ωB97X-D3(BJ) predicts that the gas-phase protolysis PtH(CH3)2Cp + H2 → PtH2(CH3)Cp + CH4 has a Pt-H distance (new bond in the first product) of 1.54 Å, a Pt-H Mayer bond order (new bond in the first product) of 0.88, a Hirshfeld charge on the Pt in the first product of 0.34 e, a H-C distance (new bond in the second product) of 1.10 Å and a H-C Mayer bond order (new bond in the second product) of 1.00.